Computed values

Compound, Symmetry, Theory, Mean electron mass [m_e], experiment
Mg3Sb2, "P-3m1, trigonal", r2SCAN+rVV10, 0.26, -
Li3AuS2, "P4_2/mcm, tetragonal", r2SCAN+rVV10, 0.46, -
Zn2SeCl2, "P-4m2, tetragonal", r2SCAN+rVV10, 0.28, -
TiS2, "R-3m, rhombohedral", r2SCAN+D4, 0.71, "TiS2 (C6 (CdI2 type), P-3m1): electron mass 1.5 m_e (9e+20 carriers per cm³, 298 K, n-type, slightly Ti-rich)"
KSn2Se4, Cm, r2SCAN+rVV10, 0.71, -
AlI3, "R-3, rhombohedral", r2SCAN, 0.81, -
BiBr2Cl, "Pnma, orthorhombic", r2SCAN+rVV10, 0.60, -
ordered Ge0.5Si0.5, "P6_3mc, hexagonal", r2SCAN+rVV10, 0.30, -
Rb2AgPdCl5, "P4/mmm, tetragonal", r2SCAN, 0.52, -
LiCrSn2Se6, "P-31m, trigonal", r2SCAN+rVV10, 0.77, -
KSnP, P63mc, r2SCAN+rVV10, 0.37, -
NaSH, "P4mm, tetragonal", r2SCAN+rVV10, 0.45, -
LiYCu4Te4, "P2/m, monoclinic", r2SCAN+rVV10, 0.43, -
AlGe2Se, "P-3m1, trigonal", r2SCAN, 0.38, -
rhombohedral CuI, "R-3m, rhombohedral", r2SCAN, 0.25, "CuI (γ, zincblende, F-43m): electron mass 0.3 m_e"
BaGa2Se4, Cccm, r2SCAN+rVV10, 0.38, -
CuPt-ordered In0.5Ga0.5P, -, r2SCAN, 0.12, "In0.5Ga0.5P (partially ordered, R3m): electron mass 0.08 m_e (film, from linear shift of interface free-electron to acceptor line in GaAs/In0.5Ga0.5P heterostructure, magneto-photoluminescence)"
B1 ZnO, -, r2SCAN, 0.22, ZnO (P63mc): electron mass 0.24 m_e (298 K)
CuGaCl4, P-42c, r2SCAN, 0.54, -
K3TlF4, "Pm-3m, cubic", r2SCAN, 0.74, -
Pb3SnS3I2, "P3m1, trigonal", r2SCAN+rVV10, 0.39, -
Li3PbI5, "Cm, monoclinic", r2SCAN+rVV10, 0.27, -
GeSi2N4, "Fd-3m, cubic", r2SCAN, 0.35, -
PbSbO2Br, Cmcm, r2SCAN+rVV10, 0.32, -